DFT results

Within DFT (PBEsol), IrMnNiV in Pmmm, orthorhombic (remark: doubtful) is found to have a DOS within ~0.4 eV of EF of 0.808 states/eV per atom, a DOS spin polarization near EF of -3.82 % and a maximum site-projected spin moment of 1.953 Bohr magnetons.
Within rev-vdW-DF2, the point defect Br_Se in NbS7SeW3 in P3m1, trigonal (1 out of 4) is found to have a DOS within ~0.4 eV of EF of 0.170 states/eV per atom.
Within r2SCAN meta-GGA, Al3Co4Si in R3, rhombohedral is found to have a DOS within ~0.4 eV of EF of 0.722 states/eV per atom and an excess enthalpy over a mechanical mixture of P213 CoSi and P213 CoAl of -20.41 meV/atom.
AgLa5Sn2 in I4/mmm, tetragonal was studied in r2SCAN+rVV10+SOC, where its DOS within ~0.4 eV of EF equals 1.005 states/eV per atom.
Hf-site vanadium (site 2 of 3) in Hf3S10TaZr in P3m1, trigonal (1 out of 9) was studied in r2SCAN+D3(BJ), where its DOS within ~0.4 eV of EF equals 0.184 states/eV per atom, its DOS spin polarization near EF equals 38.40 %, its total spin magnetic moment of the cell equals 2.767 Bohr magnetons and its maximum site-projected spin moment equals 1.402 Bohr magnetons.
The point defect O_i^× in Rh3Y7 in P63mc, hexagonal (40-site supercell) was studied in r2SCAN+D3(BJ)-ATM, where its DOS within ~0.4 eV of EF equals 0.959 states/eV per atom.
SrPtAl2Si in Fmm2 was studied in r2SCAN meta-GGA, where its DOS within ~0.4 eV of EF equals 0.320 states/eV per atom.
The point defect Ga_Si in PuRh2Si2 in I4/mmm, tetragonal (1 out of 10) was studied in DFT-LDA (remark: not the ground state), where its DOS within ~0.4 eV of EF equals 1.651 states/eV per atom, its DOS spin polarization near EF equals 72.53 %, its total spin magnetic moment of the cell equals 26.55 Bohr magnetons and its maximum site-projected spin moment equals 4.837 Bohr magnetons.
The point defect V_Al^× (site 2 of 2) in Al3Ru4Ti in I4/mmm, tetragonal (32-site supercell) was studied in rev-vdW-DF2, where its DOS within ~0.4 eV of EF equals 0.780 states/eV per atom.
Within DFT (PBEsol), the point defect Ag_Ti in CsCl-type CoTi (with 25% silver) is found to have a DOS within ~0.4 eV of EF of 0.777 states/eV per atom, a total spin magnetic moment of the cell of 0.000 Bohr magnetons and a maximum site-projected spin moment of 0.000 Bohr magnetons.
The point defect Pb_Ga in Cr4GaW in F-43m, cubic (1 out of 4) was studied in DFT (PBEsol), where its DOS within ~0.4 eV of EF equals 0.819 states/eV per atom.
A neutral C interstitial in PuH2 in Fm-3m (24-atom cell) was studied in DFT-LDA (remark: not the ground state), where its DOS within ~0.4 eV of EF equals 1.802 states/eV per atom, its DOS spin polarization near EF equals 89.05 %, its total spin magnetic moment of the cell equals 40.3 Bohr magnetons and its maximum site-projected spin moment equals 4.925 Bohr magnetons.
A15 GeV3 in Pm-3n, cubic was studied in r2SCAN-L, where its DOS within ~0.4 eV of EF equals 1.262 states/eV per atom.
Within r2SCAN+SOC, Ag8Al in I4/mmm, tetragonal is found to have a DOS within ~0.4 eV of EF of 0.266 states/eV per atom.
Within HSEsol, the point defect Sc_Nb in 1T-niobium diselenide in P-3m1, trigonal (with 25% scandium) is found to have a DOS within ~0.4 eV of EF of 0.315 states/eV per atom.
Within optB86b-vdW, the point defect Re_Mo (site 6 of 7) in Mo13Nb3 in Amm2, orthorhombic (1 out of 26) is found to have a DOS within ~0.4 eV of EF of 0.582 states/eV per atom.
F6MoSr in Fm-3m, cubic was studied in DFT (PBEsol) (remark: doubtful: the average over energy may be far from the value at the Fermi level itself, and can even change the other way), where its DOS within ~0.4 eV of EF equals 0.516 states/eV per atom.
Within HSEsol, Al2HfIr in Cmcm, orthorhombic is found to have a DOS within ~0.4 eV of EF of 0.344 states/eV per atom.
Within r2SCAN meta-GGA, hexagonal zirconium monoxide in P-62m, hexagonal (remark: doubtful: the average over energy may be far from the value at the Fermi level itself, and can even change the other way) is found to have a DOS within ~0.4 eV of EF of 0.051 states/eV per atom.
The point defect V_Ru^× in CrRuTa2 in Fm-3m, cubic (32-site supercell) was studied in DFT-LDA, where its DOS within ~0.4 eV of EF equals 0.491 states/eV per atom.
Cu11Sb3 in Pm, monoclinic was studied in SCAN+rVV10, where its DOS within ~0.4 eV of EF equals 0.228 states/eV per atom.
Within HSE06 hybrid DFT, a neutral Ni-on-Ga antisite in Sc4NiCu2Ga in R-3m (32-atom cell) is found to have a DOS within ~0.4 eV of EF of 0.516 states/eV per atom.
The point defect S_N in GeInN2Ti4 in P-6m2, hexagonal (1 out of 8) was studied in DFT-LDA, where its DOS within ~0.4 eV of EF equals 0.608 states/eV per atom.
V2W5Mo5 in C2/m was studied in r2SCAN meta-GGA, where its DOS within ~0.4 eV of EF equals 0.455 states/eV per atom.
Within MGGAC, the point defect V_Zn^× (next to 4 Hf and 4 Zn) in HfPdZn2 in F-43m, cubic (32-site supercell) is found to have a DOS within ~0.4 eV of EF of 0.457 states/eV per atom.
The point defect V_Ba^× (8-fold site) in Ba3O6Zr2 in I4/mmm, tetragonal (33-site supercell) was studied in r2SCAN meta-GGA (remark: doubtful: the average over energy may be far from the value at the Fermi level itself, and can even change the other way), where its DOS within ~0.4 eV of EF equals 0.153 states/eV per atom.
The point defect W_Mo in GaMn2Mo in P4/mmm, tetragonal (with 25% tungsten) was studied in optB88-vdW, where its DOS within ~0.4 eV of EF equals 1.023 states/eV per atom, its DOS spin polarization near EF equals -24.41 % and its maximum site-projected spin moment equals 0.313 Bohr magnetons.
Within GFN1-xTB (tight binding), Nb12SeS3 in Fm-3 is found to have a DOS within ~0.4 eV of EF of 2.432 states/eV per atom.
The point defect Zr_Nb in A15 AuNb3 (1 out of 24) was studied in DFT (PBEsol), where its DOS within ~0.4 eV of EF equals 1.140 states/eV per atom.
Within r2SCAN meta-GGA, a neutral Al interstitial in BaCu2Al3 in P6/mmm (36-atom cell) (remark: doubtful: a label or description may not fit the structure that was computed) is found to have a DOS within ~0.4 eV of EF of 0.315 states/eV per atom.
Within r2SCAN meta-GGA, Co3Ge2Si2 in Cm, monoclinic is found to have a DOS within ~0.4 eV of EF of 0.739 states/eV per atom.
The point defect Bi_Ti (site 3 of 3) in Hf2N6Ti3Zr in Cm, monoclinic (with 11.1% bismuth) was studied in optPBE-vdW, where its DOS within ~0.4 eV of EF equals 0.367 states/eV per atom.